At the r2SCAN+rVV10 level, the etch step (*Si)Ge(OH)3 + HCl(g) → *SiH + GeCl(OH)3(g) (HCl breaking the last Ge-Si back bond) on hydrogen-terminated silicon (111) with one Si-H bond per top-layer atom (1.15 nm² cell) shows a ZPE correction to Ea (adsorbed state → TS) of -0.05 eV, a ΔE_ZPE of the transition state vs. separated reactants of 0.01 eV, a zero-point contribution to the adsorption energy of the reactant of 0.06 eV and a ZPE contribution to the overall reaction energy (reactants and products both separated) of 0.03 eV.
According to r2SCAN+rVV10, the reaction CH2* → CH* + H* (decomposition of an adsorbed fragment; the group's H moves to a surface Si atom that is two bonds from its site) bridging the two atoms of one dimer (Si and Si) on otherwise clean Si₀.₅Ge₀.₅(001)-(2×1) coherently strained to Si (−2.0% strain) (2.36 nm² cell) (remark: one random arrangement of the alloy) has a ZPE correction to the barrier of -0.18 eV and a ZPE correction to the reaction energy of -0.08 eV.
At the r2SCAN+rVV10 level, the reaction O-H* + SiHCl3 → O-SiHCl2* + HCl (first ligand exchange) on α-cristobalite SiO2(101) with 4.9 single silanols per nm² (1.63 nm² cell) shows a zero-point vibrational energy (ZPVE) correction to the barrier height, measured from the adsorbed state of -0.01 eV, a ΔE_ZPE of the TS with respect to the separated reactants of 0.00 eV, a ZPE contribution to the adsorption energy of the precursor state before reaction of 0.01 eV and a ΔE_ZPE of the overall reaction, from separated reactants to separated products of -0.10 eV.
At the r2SCAN+rVV10 level, the etch step (*Ge)2(*GeH)GeH + H2O(g) → (*Ge)(*GeH)GeH(OH) + *GeH (H2O breaking the Ge-Ge back bond) on Ge(100)-(2×1) slab fully H-capped at the dimers, one H per dimer atom (1.28 nm² cell) shows a ΔZPE of activation from the adsorbed state of -0.10 eV, a ZPVE correction to the saddle-point energy relative to isolated reactants of -0.05 eV, a zero-point energy contribution to the adsorption energy prior to reaction of 0.05 eV and a ZPE(product) − ZPE(separated reactants) of -0.01 eV.